DFT results

Task: estimate the r2SCAN+rVV10 shifted to the HSE06 gap result for GaAsSeS3 (P1).
Answer: calculated E_onset − E_g 0.61 eV, photon energy hν at the 10 per micron onset of direct absorption 3.14 eV, direct absorption coefficient at 589 nm 0.00 per μm and photovoltaic efficiency limit of a 0.5 μm film from direct optical transitions 4.7 %

Q: What does r²SCAN give for ordered Pt3In0.5Al0.5 (P4/mmm)?
A: The ΔH_f is -0.6 eV atom⁻¹.

Q: What does r²SCAN give for Sr2MgAu3Sn4 (P-4m2)?
A: The density of states at the Fermi level with spin-orbit coupling is 0.35 per eV per atom.

Task: estimate the r2SCAN+rVV10 result for K2CaSnTe4 (I-42m).
Answer: effective mass of conduction electrons within the a–b plane 0.45 m_e and conduction-band effective mass along c 0.42 m_e

Task: estimate the HSE result for Mg2TaWO6 (R3).
Answer: largest sphere-integrated W moment magnitude 1.43 Bohr magnetons

Task: estimate the r2SCAN shifted to the HSE06 gap result for Li2YPuO6 (R-3).
Answer: long-wavelength index of refraction 2.17, high-frequency dielectric constant 4.70, real part of the complex refractive index at 589 nm 2.28, long-wavelength birefringence 0.034, birefringence value (Δn) at λ = 589 nm 0.047 and V-number 12

Task: estimate the r2SCAN+rVV10 result for Ag3BiTe3 (R-3).
Answer: elastic modulus c15 3.6 GPa

Task: estimate the r²SCAN result for Ac2NHTe (I-4m2).
Answer: hole effective mass in the ab plane 0.71 m_e

Task: estimate the r²SCAN result for La2NiPd (P21/m).
Answer: number of electrons in occupied 5d states per La atom 2.2, occupied La 5d band center relative to the Fermi level -2.03 eV, number of electrons in occupied 4f states per La atom 0.2, occupied La 4f band center relative to the Fermi level -1.84 eV, number of electrons in occupied 3d states per Ni atom 8.9 and occupied Ni 3d band center relative to the Fermi level -1.68 eV

Task: estimate the r2SCAN+U result for Mn2O3F (Imma).
Answer: Curie temperature (Tc) 98 K, magnetic transition temperature (MFA) 133 K, Weiss constant θ 133 K, magnon energy bandwidth 31 meV, spin-wave stiffness 37 meV Å² and exchange stiffness 1.8 pJ/m

Task: estimate the r²SCAN result for Fe3Ni12Ge (P4/mmm).
Answer: logarithmic volume derivative of the magnetic moment 0.51 and hydrostatic bulk modulus 211 GPa

Task: estimate the r²SCAN result for Sc3CoB7 (Cmcm).
Answer: real part of the dielectric function at 633 nm 7.3 and imaginary part of the dielectric constant at a wavelength of 633 nm 14

Task: estimate the HSE result for Tl2SrPuSe4 (P2/m).
Answer: calculated E_g 0.5 eV

Q: What does r2SCAN+rVV10 give for K2Ag2GeBr6 (C2/m)?
A: The closest Ag–Br contact distance is 2.56 Å, the closest Ge–Br contact distance is 2.78 Å and the closest K–Br contact distance is 3.23 Å.

Task: estimate the r²SCAN result for Ag2InTeSe4 (I-4m2).
Answer: density of states at the Fermi level with spin-orbit coupling 0.28 per eV per atom

Task: estimate the r²SCAN result for NiCu3 (Cmmm).
Answer: magnetic moment per atom 0.0 μB/atom

Q: What does r²SCAN give for Sc8C2O (C2/m)?
A: The elastic modulus c46 is -18.3 GPa.

Q: What does r²SCAN give for NbRuIr2 (P4/mmm)?
A: The density of states at the Fermi level with spin-orbit coupling is 0.66 per eV per atom and the E_coh with spin-orbit coupling is 6.86 eV atom⁻¹.

Q: What does r²SCAN give for Ni4PdAu (F-43m)?
A: The smallest nickel–nickel separation d_min is 2.36 Å, the closest Ni–Au contact distance is 2.77 Å and the closest Ni–Pd contact distance is 2.77 Å.

Q: What does r2SCAN+U+rVV10 give for KAgFe2Cl8 (P-3m1)?
A: The hole effective mass in the ab plane is 4.0 m_e.

Task: estimate the r2SCAN+U shifted to the HSE06 gap result for CaCoPoO5 (C2/c).
Answer: n (λ = 589 nm, E at 8° to c) 2.33, refractive index along the b axis at 589 nm 2.36 and refractive index at 589 nm nearly parallel to a* 3.04

Q: What does r²SCAN give for NaCuAsO4 (P21/c)?
A: The rigidity modulus is 44.0 GPa, the Young modulus is 113 GPa, the Poisson coefficient is 0.29, the calculated density is 4.46 g/cm^3, the hydrostatic bulk modulus is 83.3 GPa and the elastic anisotropy (universal index) is 0.37.

Task: estimate the r²SCAN result for Zr3Pt4Zn2 (C2/m).
Answer: density of states at the Fermi level with spin-orbit coupling 0.57 per eV per atom and E_coh with spin-orbit coupling 5.38 eV atom⁻¹

Q: What does r²SCAN give for Sc2MnRh5B2 (P4/mbm)?
A: The L* is 77, the CIELAB a* (+ red, − green) is 2, the CIE b* is 7 and the chroma C* is 7.